Calculated properties

Formula, Space group, Functional, Result
Rh₃As₂, "P4̄m2, No. 115", r2SCAN, formation energy -0.5 eV/atom
NiY₃, "Pnma, No. 62", r2SCAN, "electrons per atom (filled shells, Y 4d) 2.1; band centre from the Fermi level (filled shells, Y 4d) -1.29 eV; electrons per atom (filled shells, Ni 3d) 8.9; band centre from the Fermi level (filled shells, Ni 3d) -2.04 eV"
BaIrGa6, P4/mmm, r2SCAN, states at Fermi level with spin-orbit coupling 0.36 per eV per atom
Sc2AsTe, P63/mmc, r2SCAN, "electrons per atom (filled shells, Sc 3d) 1.9; band centre from the Fermi level (filled shells, Sc 3d) -2.80 eV; electrons per atom (filled shells, As 4s) 1.6; band centre from the Fermi level (filled shells, As 4s) -11.47 eV; electrons per atom (filled shells, As 4p) 4.1; band centre from the Fermi level (filled shells, As 4p) -3.39 eV"